First-principles data

p(2×1)-O/Mo(110) (0.5 ML, threefold hollow), C atom (bonded to O, and to 2 Mo of the surface) of intact adsorbed CO, adsorbate coverage of 0.89 per nm²
functional: RPBE ΔSCF on r2SCAN+rVV10 geometries
remark: not checked against measurements
core-level C 1s binding-energy shift (relative to C bonded to O in gaseous CO, after adding the adsorbate-free surface's work function): -6.09 eV

Rh(111) surface reaction step Al(CH3)3Cl(s) + Rh(CO)2(s) → Al(CH3)2Cl(s) + Rh(CH3)(CO)2(s), with (s) denoting an adsorbed surface species
functional: harmonic transition-state theory on RPBE//rev-vdW-DF2
remark: a pose with a barely broken bond is lower; the barrier may be too low, as DFT didn't follow the whole path; only an estimate, as no saddle converged
log10 of the forward rate constant in s⁻¹ (200 °C, per site at unit coverages): 9.0
log10 of the forward rate constant in s⁻¹ (300 °C, per site at unit coverages): 9.6
log10 of the forward rate constant in s⁻¹ (400 °C, per site at unit coverages): 10.0

wurtzite GaN alloyed with Mg and Si at 25% and 25% of the cation sites, respectively, zero pressure, single Ga24Mg12Si12N48 SQS realization, uniform (no nucleation or domain walls) switching through the layered hexagonal structure
functional: LDA
remark: not checked against measurements
switching barrier: 377.4 meV per formula unit
energy of the reversed state relative to the start, with the dopants left in place: 18.0 meV per formula unit
spontaneous polarization (half the charge switched along c): 135.7 μC/cm²

Pd grown pseudomorphically on Ir(110)
functional: RPBE
remark: the same calculation in r2SCAN+rVV10 missed its lab check on wetting
binding energy per atom of the first monolayer against free atoms (positive if bound): 3.71 eV
energy per atom to bury the first monolayer under the substrate's top layer: 1.09 eV

H interstitial in amorphous In-Ga-Zn-O (In:Ga:Zn = 1:1:4), EF − E_CBM = 0, Δμ = 0 with respect to ½H2
functional: r2SCAN
remark: a learned potential made the glass; not checked against measurements
standard deviation over samples of the formation energy at the most stable site (charge +1): 0.12 eV
standard deviation over samples of the formation energy at the most stable site (charge -1, counting only the hydride at -1): 0.22 eV

the gas-phase protolysis IrF6 + HI → IrF5I + HF
functional: PBE0-D3(BJ)//ωB97X-D3(BJ)
remark: the same calculation in ωB97M-V missed its lab check on transition metals' reaction enthalpies; strong spin-orbit coupling is left out
reaction enthalpy at 298 K: -74.8 kJ/mol

dissociative ionization of gaseous HCOOH by electron impact to give rearranged O2CH⁺, neutral H and 2 outgoing electrons, parent molecule: formic acid
functional: CCSD(T)//ωB97X-D3(BJ)
thermochemical threshold energy at 0 K: 12.25 eV

pristine (101) facet of anatase TiO2, etch step COF2(g) → COF (on 1 O and 1 Ti) + F (on 1 Ti) (COF2 breaking its C-F bond), in-plane cell area of 1.16 nm²
functional: rev-vdW-DF2//r2SCAN+rVV10
remark: not checked against measurements
adsorption energy before reaction (negative if bound): -0.52 eV
reaction energy (from the separated reactants to the product): -1.54 eV

hydroxyl-terminated β-Ga2O3(010), 5.8 terminal OH and 5.8 bridging OH per nm², reaction O-H* + ZnMe2 → O-ZnMe* + CH4 (first ligand exchange), surface supercell of 1.37 nm²
functional: r2SCAN+rVV10
remark: not checked against measurements
adsorption energy before reaction (negative if bound): -0.80 eV
reaction energy (from the separated reactants to the separated products): -2.00 eV
reaction energy (from the separated reactants to the adsorbed products, before desorption): -2.16 eV
desorption energy of the gaseous product: 0.16 eV

InGaZnO4 in a low-density amorphous state at 5.53 g/cm³, O atom (bonded to 1 In, 1 Ga and 2 Zn; 3.04 Å from the defect) at interstitial H (charge -1; as a hydroxyl; nearest metals Ga at 2.3 Å, Zn at 2.6 Å, In at 2.8 Å, In at 2.8 Å and Zn at 2.9 Å)
functional: r2SCAN
remark: such values missed their lab check; a learned potential made the glass; it may ionize in a larger cell; metals trap two of the electrons, and in HSE06 such forms are almost never as stable as charge +1; includes a lasting rearrangement of the glass
quadrupole coupling C_Q of ¹⁷O: -2.70 MHz
field-gradient asymmetry η: 0.70

a single Sn adatom on bare θ-TaN(0001), ending in Ta
functional: rev-vdW-DF2
remark: the same calculation in r2SCAN+rVV10 missed its lab check on barriers
hopping diffusion barrier in the easiest direction: 0.180 eV

AlMe2Cl on the (110) face of bare InAs, undissociated, 0.64 molecules/nm²
functional: RPBE-D3//r2SCAN+rVV10
remark: the same calculation in r2SCAN+rVV10 missed its lab check
adsorption energy (against half a free [AlMe2Cl]2 molecule): -0.75 eV

the gas-phase ion-pair formation e⁻ + AlHPh → AlH⁺ + Ph⁻ + e⁻
functional: PBE0-D3(BJ)//ωB97X-D3(BJ)
remark: not checked against measurements
thermochemical threshold energy at 0 K: 9.70 eV

a 4-atom Co cluster on monolayer MoSe2, lowest form found, unreacted with the surface
functional: rev-vdW-DF2
remark: the same calculation in r2SCAN+rVV10 missed its lab check; rests on an intact structure that is metastable against reacting with the surface
binding energy per atom against isolated adatoms (positive if bound): 0.66 eV
energy to detach one atom as an isolated adatom: 1.29 eV
energy per atom relative to the bulk metal: 2.18 eV
binding energy per atom against free atoms (positive if bound): 2.99 eV
energy to split into adsorbed clusters of 2 and 2 atoms: 1.25 eV

AlF adlayer on the W(110) surface, A = 1.14 nm²
functional: optB88-vdW//rev-vdW-DF2
remark: not checked against measurements; lies above a mixture of thinner and denser layers in rev-vdW-DF2
mean adsorption energy per adsorbate (negative if bound) (3.5 per nm²): -2.90 eV
mean adsorption energy per adsorbate (negative if bound) (5.3 per nm²): -2.87 eV

free-standing monolayer h-BN hosting Ge at one B site beside one missing N atom
functional: dielectric-dependent range-separated hybrid r2SCAN
remark: such values missed their lab check
transition level above valence band (+1/0): 2.14 eV
transition level relative to the vacuum level (+1/0): -5.71 eV
transition level above valence band (0/-1): 6.09 eV
transition level relative to the vacuum level (0/-1): -1.76 eV